DFT results

formula, space group, functional, result, measured
B2 O3, No. 145, hybrid DFT (HSE06), calculated band gap 10.54 eV, "B2 O3 (α, hexagonal, P3121): band gap 9.0 eV"
C1 Ga1 Sc3, No. 63, DFT (r2SCAN), density 4.02 g/cm³; energy above competing phases 110 meV/atom; cohesive energy 5.18 eV/atom; states at Fermi level 0.20 per eV per atom, -